[PBE] HfGe3Si4O16 in P1 (remark: doubtful: it includes the strain energy of another functional's geometry): mixing energy relative to HfSiO4 and GeSiO4 in the P21 structure = 7.293 meV per atom